Calculated properties

the reaction CH2OH* → HCHO* + H* on Rh(111)
functional: harmonic transition-state theory on rev-vdW-DF2
remark: this method missed its lab check on barriers
log10 k_fwd (s⁻¹) at 200 °C: 7.4
log10 k_fwd (s⁻¹) at 300 °C: 8.4
log10 k_fwd (s⁻¹) at 400 °C: 9.1
log10(k_rev/s⁻¹) at 300 °C, per site at unit coverages: 5.7

MoO₂Cl₂ + Si → MoO₂Cl + SiCl reaction with all species adsorbed on Mo(110)
functional: harmonic transition-state theory on r2SCAN+rVV10//rev-vdW-DF2
remark: the same calculation in rev-vdW-DF2 missed its lab check on barriers; only an estimate, as no saddle converged
log10 of the forward rate constant in site⁻¹ s⁻¹ at 200 °C and unit coverages: -3.9
log10 of the forward rate constant in site⁻¹ s⁻¹ at 300 °C and unit coverages: -1.0
log10 of the forward rate constant in site⁻¹ s⁻¹ at 400 °C and unit coverages: 1.1
log10(k_rev/s⁻¹) at 300 °C, per site at unit coverages: 2.7

isomerization of cyclic CCCHCHCH(ads) to CHCHCCCH(ads) over Co/Si-terminated CoSi (100)
functional: harmonic transition-state theory on r2SCAN+rVV10//rev-vdW-DF2
remark: the same calculation in rev-vdW-DF2 missed its lab check on barriers; the saddle has no imaginary mode on a rigid slab; the slab's lower magnetic state isn't used
log10 k_fwd (s⁻¹) at 200 °C: 0.1
log10 k_fwd (s⁻¹) at 300 °C: 2.4
log10 k_fwd (s⁻¹) at 400 °C: 4.0
log10 kr (s⁻¹) for the reverse reaction at 300 °C: 1.8

elementary step cyclo[C(CHCH₃)CHCHCHCHCH]* + O* -> cyclo[C(CHCH₂)CHCHCHCHCH]* + OH* on the Ru(0001) surface
functional: harmonic transition-state theory on RPBE//rev-vdW-DF2
log10 of the forward rate constant in site⁻¹ s⁻¹ at 200 °C and unit coverages: -4.7
log10 of the forward rate constant in site⁻¹ s⁻¹ at 300 °C and unit coverages: -1.7
log10 of the forward rate constant in site⁻¹ s⁻¹ at 400 °C and unit coverages: 0.4
log10(k_rev/s⁻¹) at 300 °C, per site at unit coverages: 2.7

reaction of adsorbed WF₆ with adsorbed H to form adsorbed WF₅ and adsorbed HF on the Si-terminated (112) surface of WSi₂ in the tetragonal structure
functional: harmonic transition-state theory on RPBE//rev-vdW-DF2
remark: only an estimate, as no saddle converged; further bonds break past the saddle
log10 of the forward rate constant in site⁻¹ s⁻¹ at 200 °C and unit coverages: -8.4
log10 of the forward rate constant in site⁻¹ s⁻¹ at 300 °C and unit coverages: -4.9
log10 of the forward rate constant in site⁻¹ s⁻¹ at 400 °C and unit coverages: -2.5
log10(k_rev/s⁻¹) at 300 °C, per site at unit coverages: 2.9

dissociation of SiF₂* into SiF* and F* on Si-terminated hexagonal MoSi₂(101̄1)
functional: harmonic transition-state theory on r2SCAN+rVV10//rev-vdW-DF2
remark: the same calculation in rev-vdW-DF2 missed its lab check on barriers
log10 k_fwd (s⁻¹) at 200 °C: 8.6
log10 k_fwd (s⁻¹) at 300 °C: 9.2
log10 k_fwd (s⁻¹) at 400 °C: 9.7
log10(k_rev/s⁻¹) at 300 °C, per site at unit coverages: 9.7
log10 of the probability of reaction per surface impingement from the gas at 300 °C: 0.0

SiF(CH₃)₃* fragmentation step giving SiF(CH₃)₂* + CH₃* on an Ir(111) slab
functional: harmonic transition-state theory on optB88-vdW//rev-vdW-DF2
remark: the same calculation in rev-vdW-DF2 missed its lab check on barriers
log10 k_fwd (s⁻¹) at 200 °C: -0.3
log10 k_fwd (s⁻¹) at 300 °C: 1.7
log10 k_fwd (s⁻¹) at 400 °C: 3.1
log10(k_rev/s⁻¹) at 300 °C, per site at unit coverages: -4.4
log10 of the probability of reaction per surface impingement from the gas at 300 °C: -9.0

the reaction acac* → CH3C(O)CHC(CH2)O* + H* on Al/Sc-terminated Al3Sc(111), acac: acetylacetonate
functional: harmonic transition-state theory on RPBE//rev-vdW-DF2
log10 k_fwd (s⁻¹) at 200 °C: 2.4
log10 k_fwd (s⁻¹) at 300 °C: 4.2
log10 k_fwd (s⁻¹) at 400 °C: 5.4
log10(k_rev/s⁻¹) at 300 °C, per site at unit coverages: 5.2

MoO(NH)Cl₂* dissociation to MoO(NH)Cl* and Cl* on the Mo/N termination of β-Mo₂N(001)
functional: harmonic transition-state theory on r2SCAN+rVV10//rev-vdW-DF2
remark: the same calculation in rev-vdW-DF2 missed its lab check on barriers; the program warned about an electronic state
log10 k_fwd (s⁻¹) at 200 °C: 9.2
log10 k_fwd (s⁻¹) at 300 °C: 9.9
log10 k_fwd (s⁻¹) at 400 °C: 10.3
log10(k_rev/s⁻¹) at 300 °C, per site at unit coverages: 12.5

reaction Al(CH3CH(CH3)O)(N(CH3)2)* → Al(CH3CH(CH3)O)* + N(CH3)2* on Al-terminated Al3Ti(110)
functional: harmonic transition-state theory on optB88-vdW//rev-vdW-DF2
remark: the same calculation in rev-vdW-DF2 missed its lab check on barriers
log10 k_fwd (s⁻¹) at 200 °C: 2.5
log10 k_fwd (s⁻¹) at 300 °C: 4.5
log10 k_fwd (s⁻¹) at 400 °C: 6.0
log10(k_rev/s⁻¹) at 300 °C, per site at unit coverages: 8.8

reaction Ni(dmap)2* → Ni(CH3N(CH3)CH2C(CH3)O)(dmap)* + H* on Al/Ni-terminated NiAl(110), dmap: 1-dimethylamino-2-propoxide
functional: harmonic transition-state theory on r2SCAN+rVV10//rev-vdW-DF2
remark: the same calculation in rev-vdW-DF2 missed its lab check on barriers
log10 k_fwd (s⁻¹) at 200 °C: 0.7
log10 k_fwd (s⁻¹) at 300 °C: 2.8
log10 k_fwd (s⁻¹) at 400 °C: 4.3
log10(k_rev/s⁻¹) at 300 °C, per site at unit coverages: -1.0
log10 of the probability of reaction per surface impingement from the gas at 300 °C: 0.0

the reaction NH* → H* + N* on Al-terminated γ-TiAl(110)
functional: harmonic transition-state theory on optB88-vdW//rev-vdW-DF2
remark: the same calculation in rev-vdW-DF2 missed its lab check on barriers
log10 k_fwd (s⁻¹) at 200 °C: 4.5
log10 k_fwd (s⁻¹) at 300 °C: 6.0
log10 k_fwd (s⁻¹) at 400 °C: 7.1
log10(k_rev/s⁻¹) at 300 °C, per site at unit coverages: -1.4

reaction Ti(CH3NCH2)(N(CH3)2)Cl2* → Ti(N(CH3)2)Cl2* + CH3NCH2* on Si-terminated C54-TiSi2(111)
functional: harmonic transition-state theory on r2SCAN+rVV10//rev-vdW-DF2
remark: the same calculation in rev-vdW-DF2 missed its lab check on barriers; only an estimate, as no saddle converged
log10 k_fwd (s⁻¹) at 200 °C: 4.3
log10 k_fwd (s⁻¹) at 300 °C: 6.0
log10 k_fwd (s⁻¹) at 400 °C: 7.1
log10(k_rev/s⁻¹) at 300 °C, per site at unit coverages: 0.8

the reaction SiN(CH3)2* → N(CH3)2* + Si* on Si-terminated NiSi2(111)
functional: harmonic transition-state theory on rev-vdW-DF2
remark: this method missed its lab check on barriers
log10 k_fwd (s⁻¹) at 200 °C: 6.8
log10 k_fwd (s⁻¹) at 300 °C: 7.9
log10 k_fwd (s⁻¹) at 400 °C: 8.7
log10(k_rev/s⁻¹) at 300 °C, per site at unit coverages: 5.8

the reaction Al(N(CH3)2)2(Me-amd)* → Al(N(CH3)2)(Me-amd)* + N(CH3)2* on Al-terminated RuAl(100), Me-amd: N,N'-dimethylacetamidinate
functional: harmonic transition-state theory on RPBE//rev-vdW-DF2
log10 k_fwd (s⁻¹) at 200 °C: 5.5
log10 k_fwd (s⁻¹) at 300 °C: 7.0
log10 k_fwd (s⁻¹) at 400 °C: 8.0
log10(k_rev/s⁻¹) at 300 °C, per site at unit coverages: 8.9
log10 of the probability of reaction per surface impingement from the gas at 300 °C: -12.1

dissociation of adsorbed CH₃CHNCH₃ into CH₃CNCH₃* and H* on Al-terminated θ-CuAl₂(001)
functional: harmonic transition-state theory on RPBE//rev-vdW-DF2
log10 k_fwd (s⁻¹) at 200 °C: 3.9
log10 k_fwd (s⁻¹) at 300 °C: 5.6
log10 k_fwd (s⁻¹) at 400 °C: 6.9
log10(k_rev/s⁻¹) at 300 °C, per site at unit coverages: 9.7
log10 of the probability of reaction per surface impingement from the gas at 300 °C: -3.2

the reaction N2* → 2 N* on Si-terminated TaSi2(10-12)
functional: harmonic transition-state theory on rev-vdW-DF2
remark: this method missed its lab check on barriers
log10 k_fwd (s⁻¹) at 200 °C: 2.3
log10 k_fwd (s⁻¹) at 300 °C: 3.9
log10 k_fwd (s⁻¹) at 400 °C: 5.1
log10 of the probability of reaction per surface impingement from the gas at 300 °C: -8.5

decomposition CH₃CHCH₂* → CH₂CHCH₂* + H* over Si-terminated PtSi(011), indexed with b < a < c
functional: harmonic transition-state theory on r2SCAN+rVV10//rev-vdW-DF2
remark: the same calculation in rev-vdW-DF2 missed its lab check on barriers; no saddle, as the path falls straight to the products
log10 k_fwd (s⁻¹) at 200 °C: 1.0
log10 k_fwd (s⁻¹) at 300 °C: 3.1
log10 k_fwd (s⁻¹) at 400 °C: 4.6
log10(k_rev/s⁻¹) at 300 °C, per site at unit coverages: 1.0
log10 of the probability of reaction per surface impingement from the gas at 300 °C: 0.0

reaction TiCpNCl* → TiCpN* + Cl* on N/Ti-terminated TiN(100)
functional: harmonic transition-state theory on rev-vdW-DF2
remark: this method missed its lab check on barriers
log10 k_fwd (s⁻¹) at 200 °C: 0.7
log10 k_fwd (s⁻¹) at 300 °C: 2.9
log10 k_fwd (s⁻¹) at 400 °C: 4.4
log10(k_rev/s⁻¹) at 300 °C, per site at unit coverages: 10.1

Cl transfer from adsorbed cyclo[CH(SiCl)CHCHCHCH] to the Si-terminated IrSi(011) surface (indexed with b < a < c) to form adsorbed cyclo[CH(Si)CHCHCHCH]
functional: harmonic transition-state theory on rev-vdW-DF2
remark: this method missed its lab check on barriers; the saddle is mainly another motion than the bond's breaking
log10 k_fwd (s⁻¹) at 200 °C: 5.8
log10 k_fwd (s⁻¹) at 300 °C: 7.2
log10 k_fwd (s⁻¹) at 400 °C: 8.2
log10(k_rev/s⁻¹) at 300 °C, per site at unit coverages: 7.5

loss of one H atom from adsorbed CH₃C(CH₂)NCCH₂ to the surface, forming CH₃C(CH)NCCH₂* and H*, on Si-terminated CoSi₂(111)
functional: harmonic transition-state theory on r2SCAN+rVV10//rev-vdW-DF2
remark: the same calculation in rev-vdW-DF2 missed its lab check on barriers
log10 k_fwd (s⁻¹) at 200 °C: 10.5
log10 k_fwd (s⁻¹) at 300 °C: 10.9
log10 k_fwd (s⁻¹) at 400 °C: 11.1
log10(k_rev/s⁻¹) at 300 °C, per site at unit coverages: 7.7
log10 of the probability of reaction per surface impingement from the gas at 300 °C: 0.0

the reaction HfCl3* → HfCl2* + Cl* on Hf/N-terminated HfN(100)
functional: harmonic transition-state theory on optB88-vdW//rev-vdW-DF2
remark: the same calculation in rev-vdW-DF2 missed its lab check on barriers; the program warned about an electronic state
log10 k_fwd (s⁻¹) at 200 °C: 9.0
log10 k_fwd (s⁻¹) at 300 °C: 9.6
log10 k_fwd (s⁻¹) at 400 °C: 10.1
log10(k_rev/s⁻¹) at 300 °C, per site at unit coverages: 7.7

dissociation of adsorbed AlH₂(CH₃) into adsorbed AlH(CH₃) and H on the Al/Ir-terminated IrAl(110) surface
functional: harmonic transition-state theory on rev-vdW-DF2
remark: this method missed its lab check on barriers; a bond is so stretched that an adsorbate may be little more than its pieces
log10 k_fwd (s⁻¹) at 200 °C: 12.4
log10 k_fwd (s⁻¹) at 300 °C: 12.6
log10 k_fwd (s⁻¹) at 400 °C: 12.7
log10(k_rev/s⁻¹) at 300 °C, per site at unit coverages: 10.1

the reaction CoH(PF3)4* → Co(PF3)4* + H* on Al/Co-terminated CoAl(110) precovered with 1.9 PF3 per nm², 1.6 nm² cell
functional: harmonic transition-state theory on rev-vdW-DF2
remark: this method missed its lab check on clean surfaces' barriers; the program warned about an electronic state; may be too fast, as any rise to the separated fragments isn't counted
log10 k_fwd (s⁻¹) at 200 °C: 9.9
log10 k_fwd (s⁻¹) at 300 °C: 10.5
log10 k_fwd (s⁻¹) at 400 °C: 10.9
log10 of the reactive sticking coefficient at 300 °C, neglecting site blocking by the layer: -1.7